Computed values

Compound & Symmetry & Functional & Result \\
\hline
SrCaZnF$_{6}$ & No. 163 & r²SCAN shifted to the HSE06 gap & refractive index at 589 nm (across c) 1.44; refractive index at 589 nm (along c) 1.42 \\
Rb$_{3}$Ho$_{2}$TmO$_{6}$ & No. 12 & DFT (r2SCAN) & electron density of states mass 1.3 m_e; effective density of conduction states at 300 K 3.7e+19 per cm³; distance to the next conduction band 0.93 eV; hole mass 2.2 m_e; hole density of states mass 6.7 m_e; effective density of valence states at 300 K 4.4e+20 per cm³ \\
Ca$_{3}$Cu$_{2}$O$_{5}$ & No. 71 & DFT (r2SCAN) & gap slope with pressure -0.5 meV/GPa; calculated gap slope with log volume 0.07 eV; calculated least direct gap slope with log volume -0.13 eV; log moment slope with log volume 0.22; hydrostatic bulk modulus 123 GPa \\
BaAg$_{4}$As$_{3}$ & No. 123 & DFT (r2SCAN) & mean Bader charge (Ba) 1.33 e; mean Bader charge (Ag) 0.09 e; mean Bader charge (As) -0.56 e \\
PbCeCuSe4 & P21/m & DFT (r2SCAN) & calculated band gap with spin-orbit coupling 0.00 eV \\
Sc$_{2}$AuAl$_{3}$ & No. 25 & DFT (r2SCAN) & nearest neighbours (Au–Al) 2.55 Å; nearest neighbours (Al–Al) 2.58 Å; nearest neighbours (Sc–Al) 3.01 Å \\
Hg(ClO$_{3}$)(OH) & No. 57 & hybrid DFT (HSE06) & calculated least direct gap 4.54 eV; calculated band gap with spin-orbit coupling 4.40 eV; calculated least direct gap with spin-orbit coupling 4.53 eV \\
VCu$_{3}$Zn$_{2}$ & No. 123 & DFT (r2SCAN) & absorption of a small sphere in water (400 to 700 nm) 16 μm²/μm³; absorption of a small sphere in water (700 to 1350 nm) 4.3 μm²/μm³ \\
HfZrTiNi$_{3}$PdAs$_{4}$ & No. 6 & DFT (r2SCAN) & formation energy -0.8 eV per atom \\
CsRbAgCl$_{3}$ & No. 11 & r²SCAN+rVV10 & distance to the next valence band 0.00 eV \\
Ba$_{3}$Ge$_{5}$ & No. 63 & DFT (r2SCAN) & interband ε2 (0.5 eV) 16; interband ε2 (0.75 eV) 23; interband ε2 (1 eV) 13; interband ε2 (1.25 eV) 13; interband ε2 (1.5 eV) 11; interband ε2 (2 eV) 9.3 \\
C$_{40}$H$_{32}$N$_{2}$O$_{2}$ & No. 5 & r²SCAN+rVV10 & energy above hull 154 meV/atom; cohesive energy 5.31 eV/atom; density 1.34 g/cm³ \\